{"formula": "MgPd2Ga", "sg": "Fm-3m", "case": "(110) surface, 8.7 Å film", "xc": "HSE06 hybrid DFT", "remark": "doubtful: it includes the strain energy of another functional's geometry", "γ_surf [J/m2]": 1.05}
{"formula": "V4AuC2S", "sg": "P-6m2", "case": "(11-20) face, film thickness 6.0 Å", "xc": "r²SCAN+D3(BJ)-ATM", "γ_surf [J/m2]": 2.53}
{"formula": "Sc2Te3 (scandium(III) telluride)", "sg": "P21/m", "case": "(010) face, film thickness 10.1 Å", "xc": "HSE06 hybrid DFT", "γ_surf [J/m2]": 0.58}
{"formula": "HfTa5Mn6", "sg": "Cmmm", "case": "(010) surface, 12.9 Å film", "xc": "DFT (PBEsol)", "γ_surf [J/m2]": 3.20}
{"formula": "magnesium cadmium sulfide (MgCd4S5)", "sg": "R3m", "case": "(11-20) face, film thickness 8.2 Å", "xc": "MACE-MPA-0 (machine-learned potential)", "γ_surf [J/m2]": 0.35}
{"formula": "Fe3Co2Pt4 intermetallic", "sg": "C2/m", "case": "(100) face, film thickness 7.9 Å", "xc": "BLYP", "remark": "doubtful: it includes the strain energy of another functional's geometry", "γ_surf [J/m2]": 1.63}
{"formula": "CuGe2As3", "sg": "Imm2", "case": "(100) surface, 4.0 Å film", "xc": "PET-OMat-S (machine-learned potential)", "γ_surf [J/m2]": 0.48}
{"formula": "Co3B", "sg": "Pnma", "case": "(100) surface, 12.7 Å film", "xc": "MACE-MPA-0 (machine-learned potential)", "γ_surf [J/m2]": 2.79}
{"formula": "IrSbS", "sg": "Pca21", "case": "(010) surface, 18.1 Å film", "xc": "SCAN+rVV10", "remark": "doubtful: it includes the strain energy of another functional's geometry", "γ_surf [J/m2]": 1.89}
{"formula": "Zr2Sn", "sg": "Pnma", "case": "(001) surface, 4.6 Å film", "xc": "DFT-LDA", "remark": "doubtful: it includes the strain energy of another functional's geometry", "γ_surf [J/m2]": 1.92}
{"formula": "Ti3Ir2In3 intermetallic", "sg": "P-62m", "case": "(10-10) face, film thickness 6.3 Å", "xc": "r²SCAN+SOC", "remark": "doubtful: it includes the strain energy of another functional's geometry", "γ_surf [J/m2]": 1.96}
{"formula": "NiAgCu2", "sg": "I4/mmm", "case": "(100) surface, 7.5 Å film", "xc": "DFT (PBEsol)", "γ_surf [J/m2]": 1.71}
{"formula": "TiCu2Ga intermetallic", "sg": "Fm-3m", "case": "(110) face, film thickness 4.2 Å", "xc": "MACE-MPA-0 (machine-learned potential)", "γ_surf [J/m2]": 1.26}
{"formula": "Ni5Cu intermetallic", "sg": "P-6m2", "case": "(11-20) face, film thickness 4.9 Å", "xc": "HSE06 hybrid DFT", "remark": "doubtful: it includes the strain energy of another functional's geometry", "γ_surf [J/m2]": 1.71}
{"formula": "palladium boride (Pd2B)", "sg": "Pnnm", "case": "(010) face, film thickness 10.2 Å", "xc": "r²SCAN+SOC", "remark": "doubtful: it includes the strain energy of another functional's geometry", "γ_surf [J/m2]": 1.71}
{"formula": "V7Co6 intermetallic", "sg": "R-3m", "case": "(10-11) face, film thickness 4.0 Å", "xc": "MEAM (force field)", "γ_surf [J/m2]": 2.39}
{"formula": "calcium copper phosphide (CaCu2P2)", "sg": "P4/nmm", "case": "(100) face, film thickness 7.9 Å", "xc": "BEEF-vdW", "remark": "doubtful: it includes the strain energy of another functional's geometry", "γ_surf [J/m2]": 0.82}
{"formula": "Ca4O3F2", "sg": "C2/m", "case": "(110) surface, 12.6 Å film", "xc": "HSE03", "remark": "doubtful: it includes the strain energy of another functional's geometry", "γ_surf [J/m2]": 1.47}
{"formula": "Cu2InSn intermetallic", "sg": "Pmmn", "case": "(001) face, film thickness 14.2 Å", "xc": "r2SCAN meta-GGA", "γ_surf [J/m2]": 0.90}
{"formula": "Ti4CoBi2", "sg": "I4/mcm", "case": "(101) surface, 10.9 Å film", "xc": "HSEsol", "remark": "doubtful: it includes the strain energy of another functional's geometry", "γ_surf [J/m2]": 1.74}
{"formula": "Pt6Cu5Al intermetallic", "sg": "Cmmm", "case": "(010) face, film thickness 5.9 Å", "xc": "HSE06 hybrid DFT", "remark": "doubtful: it includes the strain energy of another functional's geometry", "γ_surf [J/m2]": 1.82}
{"formula": "Li2HCl", "sg": "R-3m", "case": "(11-20) surface, 8.3 Å film", "xc": "DFT (PBEsol)", "γ_surf [J/m2]": 0.35}
{"formula": "Ti2Pd2In intermetallic", "sg": "P4/mbm", "case": "(100) face, film thickness 11.0 Å", "xc": "SOGGA", "remark": "doubtful: it includes the strain energy of another functional's geometry", "γ_surf [J/m2]": 2.06}
{"formula": "Ru2CuAl3 intermetallic", "sg": "Pmma", "case": "(100) face, film thickness 10.4 Å", "xc": "DFT-LDA", "remark": "doubtful: it includes the strain energy of another functional's geometry", "γ_surf [J/m2]": 2.42}